Simulation summary

(110)-oriented V2Mg3O8 surface (Cmce, #64), terminated by O over a half layer of O and MgVO / DFT (r2SCAN) / surface energy 1.04 J m-2
GdB12 (Fm-3m), (111) surface, ending in 6 B over 3 B and, on the other side, ending in 3 B over Gd / DFT (r2SCAN) / mean surface excess energy per unit area 3.04 J m-2 / mean direction-averaged surface stress (tensile positive) 0.7 N/m
roterbärite (PdCuBiSe3), Ni substituting for Cu (Ni(Cu)) / r²SCAN with HSE06 band edges (remark: further charges may be stable) / (+/0) thermodynamic transition level above the valence band edge 0.65 eV / (+/0) thermodynamic transition level below the conduction band edge 0.36 eV / (0/−) thermodynamic transition level above the valence band edge 0.88 eV / (0/−) thermodynamic transition level below the conduction band edge 0.12 eV
(101)-oriented Ba2TeF2 surface (I4/mmm, #139), terminated by Ba over F / r²SCAN+rVV10 / outward relaxation of surface Ba atoms relative to the slab center -0.25 Å
(001)-oriented Sr3Li2 surface (P42/mnm, #136), terminated by a half layer of Sr over Li / DFT (r2SCAN) / outward relaxation of surface Sr atoms relative to the slab center -0.10 Å
SnMgAsP (I212121, #24), As-on-P antisite (As(P)), growth conditions giving the lowest defect formation energy / r²SCAN+rVV10 with HSE06 band edges / E_f(q = +2, EF = E_VBM) 0.81 eV / E_f(q = 0, EF = E_VBM) -0.05 eV
(10-1)-oriented MnBa2O3 surface (C2/c, #15), terminated by BaMn over BaO2, from the bulk band edges / r²SCAN+U / VBM depth below vacuum 2.76 eV
Ni3La (R-3m, #166), neutral Ni vacancy (V(Ni)), Ni-rich growth conditions, 6c site at fractional coordinates (0, 0, 0.33) / DFT (r2SCAN) / E_form 0.74 eV
HgS0.5Te0.5 (P3221, #154), chemically disordered alloy / hybrid DFT (HSE06) / calculated energy gap 1.49 eV
(100)-oriented NbCrGaO6 surface (P42nm, #102), terminated by 3 O over GaCrNb / DFT (r2SCAN) / magnetization integrated within the sphere around each topmost Cr atom 0.84 μ_B
Cu2Ga2TeSe3 (C2), (11-1) surface, ending in CuGaTeSe over GaSe2, from the bulk band edges / hybrid DFT (HSE06) / VBM depth below vacuum 5.56 eV
Gd0.5Y0.5VO3 (Pnma, #62), chemically disordered alloy / r²SCAN+U / average volume per atom 11.4 Å3/atom